Computed values

Crystal & System & Method & Remark & Result \\
\hline
interstitial hydrogen near the Si(001)/SiO2 interface (model 3) & z = 1.3 Å into a-SiO2 (z = 0 at interface 1), nearest bonded atoms 1 Si at q = +1 and 1 Si at q = -1 & r²SCAN & one site in one model; its rebonding leaves an atom further out short of a bond; the H stays a proton, with its electrons on the stack's own atoms; the same calculation in HSE06 missed its lab check & effective correlation energy U (charge 0) -0.41 eV \\
Zr(C2H4)Cl3–H bond-breaking step Zr(C2H5)Cl3* → Zr(C2H4)Cl3* + H* on Al-terminated D023-ZrAl3(110) & - & rev-vdW-DF2 & the barrier may be too low, as DFT didn't follow the whole path & C-H distance in the transition state (breaking bond) 1.56 Å; magnitude of the transition state's imaginary frequency (rigid slab) 608 cm-1; net Bader charge on the adsorbate in the transition state -1.31 e; zero-point correction to the forward barrier -0.12 eV \\
*CHCHCHCHCHCH + *O → *CHCHCHCHCCH + *OH on W(110) & - & RPBE//rev-vdW-DF2 & not checked against measurements & reaction energy (each species adsorbed separately) 0.31 eV \\
TiSi(210) slab with one C atom substituted at the Ti site 3.1 Å below its Si/Ti-terminated surface & axes labelled so that b < c < a, relaxed C sits off its lattice site & rev-vdW-DF2 & this method missed its lab check on pure metals & substitution energy (C taken from gaseous CH4 minus 2 H2, Ti returned to solid Ti) 5.17 eV; segregation energy (from the like site 5.1 Å deep, negative if this site is favored) -0.30 eV \\